DFT results

[RPBE on rescaled r2SCAN geometries] iridium [Fm-3m] (remark: not checked against measurements): bulk ballistic conductance per unit area along [011] at 300 K = 1.99 ×10¹⁵ S/m²